First-principles data

| Formula | Space group | System | experiment | Functional | Remark | Result |
|---|---|---|---|---|---|---|
| Ca2MgGaN3 | Cm | - | - | DFT (r2SCAN) | - | electronic permittivity 5.66; lowest optical vibration at Γ 96 cm⁻¹; highest vibration at Γ, with the longitudinal shift 749 cm⁻¹; mean frequency of the polar vibrations 134 cm⁻¹ |
| SmOI | P4/nmm | - | - | hybrid DFT (HSE06) | 4f levels left out | computed least direct gap 4.70 eV |
| AcBiF6 | Pm-3 | - | - | DFT (r2SCAN) | - | volume 12.7 Å³/atom |
| Ra₂PdZrO₆ | R3̄m | - | - | DFT (r2SCAN) | - | electronic permittivity 5.47; lowest optical vibration 68 cm⁻¹; highest vibration at Γ, with the longitudinal shift 728 cm⁻¹; largest principal refractive index 2.46; largest principal Born charge of Zr 9.51 e |
| AgPO₃ | P2₁2₁2₁ | - | - | DFT (r2SCAN) | - | formation energy -1.69 eV/atom |
| PdICl | P2₁/c | - | - | r²SCAN+rVV10 | - | density 5.49 g/cm³; energy above competing phases 15 meV/atom; cohesive energy 2.88 eV/atom |
| double perovskite Ba₂YSbO₆ | - | - | - | DFT (r2SCAN) | - | density 6.44 g/cm³; cohesive energy 5.73 eV/atom |
| LiCaAl₄ | F4̄3m | - | - | r²SCAN, for the best-conducting or the mean polarisation | above a zero of ε1 at 2.50 eV that is too damped to count | energy of the lowest plasmon for the best-conducting or the mean polarisation 13.45 eV |
| CsBa₃Ge₄ | Pmm2 | - | - | DFT (r2SCAN) | - | formation energy -0.55 eV/atom |
| GaPSeS₃ | P2₁/c | - | - | r²SCAN+rVV10 | - | mean mass of the heavier carrier 1.37 mₑ; ratio of the heavier carrier's mean mass to the lighter one's 1.06 |
| SrAlHO₂ | Ima2 | - | - | DFT (r2SCAN) | - | largest coupling of a longitudinal thickness vibration 14.7 %; largest longitudinal piezoelectric strain coefficient 17.7 pC/N; largest longitudinal piezoelectric stress coefficient 3.47 C/m²; largest transverse coefficient e31,f of a clamped film 1.65 C/m²; largest longitudinal piezoelectric voltage coefficient 42.9 mV m/N; largest harvesting figure e31,f²/ε 12.7 GPa |
| MgSn₄Te₅ | P3m1 | - | - | DFT (r2SCAN) | - | density 5.61 g/cm³; energy above competing phases 24 meV/atom; cohesive energy 3.01 eV/atom |
| RbN3 | Cmcm | - | - | r²SCAN+rVV10 | - | volume 17.7 Å³/atom |
| NaAsF₆ | I4/m | - | - | DFT (r2SCAN) | - | computed least direct gap 6.41 eV |
| PrPtSb | F4̄3m | temperature: 300 | - | Boltzmann equation in PBEsol | - | mean lattice thermal conductivity at 300 K by the Boltzmann equation in PBEsol 2.85 W/(m K); lattice thermal conductivity in its worst direction at 300 K by the Boltzmann equation in PBEsol 2.85 W/(m K); ratio of the best direction's lattice thermal conductivity to the worst's at 300 K by the Boltzmann equation in PBEsol 1.00; mean width of the phonons, as a share of their frequency, at 300 K by the Boltzmann equation in PBEsol 2.9 %; share of the lattice thermal conductivity that is tunnelling between modes at 300 K by the Boltzmann equation in PBEsol 2 % |
| ordered WBSe₂.₅S₀.₅ | P3m1 | carriers: holes | - | PBEsol, with HSE06's band energies | - | holes' density-of-states mass on HSE06's bands 0.86 mₑ |
| (NO₂)H₃F₄ | P1 | - | - | rev-vdW-DF2 | - | volume 11.3 Å³/atom |
| CdGeP₂S₆ | R3 | - | - | r²SCAN+D4 | - | static dielectric constant 20.2 |
| SrPdGe₃ | I4mm | - | - | linear response in PBEsol | - | electron-phonon coupling λ 0.45 |
| Li2ThP2 | P-3m1 | - | - | r²SCAN, of the electrons alone, at long wavelengths | - | birefringence 0.506; refractive index 3.038 |
| NaBF₄ | I4₁/a | - | NaBF4 (ferruccite, Cmcm): density 2.5 g/cm³ | DFT (r2SCAN) | - | density 2.85 g/cm³; cohesive energy 4.96 eV/atom |
| ordered Hg₀.₂₅Zn₀.₇₅O | C2/c | - | - | hybrid DFT (HSE06) | - | computed least direct gap 2.32 eV |
| In2Se3 | C2/m | temperature: 300 | - | Boltzmann equation in PET-MAD, on a structure that the potential relaxed and DFT didn't | - | share of the lattice thermal conductivity that is tunnelling between modes at 300 K by the Boltzmann equation in a learned potential 12 %; share of the heat-carrying phonons' scattering that is by four-phonon collisions at 300 K by the Boltzmann equation in a learned potential 12 %; free path beyond which half of the heat is carried at 300 K by the Boltzmann equation in a learned potential 8.5 nm |
| LiRh₂Al | Fm3̄m | - | - | phonons alone in r²SCAN, at 300 K | - | mean free path of electrons at 300 K in r2SCAN 14.2 nm |
| Tc₃B₄C | P6̄m2 | - | - | DFT (r2SCAN) | - | formation energy -0.36 eV/atom |
| AgScS₂ | C2 | - | - | DFT (r2SCAN) | - | density 4.54 g/cm³; energy above competing phases -7 meV/atom |
| NaSnF | P4/mmm | - | - | r²SCAN+rVV10, for the best-conducting or the mean polarisation | - | energy of the lowest plasmon for the best-conducting or the mean polarisation 8.24 eV |
| Th₂IrC₂ | I4/mmm | - | - | vdW-DF3-opt2 | - | net magnetic moment 0.00 μB/atom |
| Ga₂O₃ | Cmc2₁ | - | Ga2O3 (β, C2/m): band gap 4.85 eV (approximate) | hybrid DFT (HSE06) | - | computed band gap 4.03 eV |
| zircon-type LuPO₄ | I4₁/amd | - | band gap 8.27 eV (approximate) | hybrid DFT (HSE06) | - | computed least direct gap 8.09 eV |
| alpha-PbSnF₄ | P4/nmm | - | - | DFT (PBEsol) | - | net magnetic moment 0.00 μB/atom |
| BaHf(AsO₄)₂ | C2/m | - | - | DFT (r2SCAN) | - | formation energy -2.42 eV/atom |